- interstitial H near the interface of Al2O3 on In0.5Ga0.5As(110), 0.3 Å into the amorphous Al2O3 from interface 2, the lower (110) face of In0.5Ga0.5As against Al2O3, bonded to 1 As at charge +1, bonded to 1 Al + 1 Ga at charge -1: HISS (remark: one site in one model; shallow levels aren't counted; includes a wider rearrangement of the stack) stable charge with the Fermi level at the VBM of In0.5Ga0.5As 1 e, stable charge with the Fermi level at the CBM of In0.5Ga0.5As -1 e
- In on P's site near the interface of pseudomorphic In0.5Ga0.5As on InP(001), 8.1 Å into the InP from interface 1, at a site bonded to 4 In: HISS (remark: one site in one model; shallow levels aren't counted) stable charge with the Fermi level at the VBM of In0.5Ga0.5As 1 e, stable charge with the Fermi level at the CBM of In0.5Ga0.5As -1 e